RPBE at r2SCAN's lattice gives the complex formed by the magnesium vacancy and a boron-on-magnesium substitution in MgO in Fm-3m (charge -1, Cs symmetry) a mean distance from B to 2 O neighbours (for the defect's B) of 1.394 Å.